Simulation summary

* bixbyite yttrium sesquioxide, nearest-neighbor Ge(Y)–N(O) pair, C1-symmetric defect with net charge 0: r²SCAN (remark: the defect has a further local mode, which wasn't calculated) bond length r(N–Ge) in the defect centre 1.828 angstrom, total spin moment m_spin 0 Bohr magnetons